Computed values

HSE predicts that GeTi2SnO8 (R3m) (remark: doubtful: it includes the strain energy of another functional's geometry) has an energy of mixing from GeTi3O8 and GeSn3O8 in the R3m structure of -8.309 meV/atom.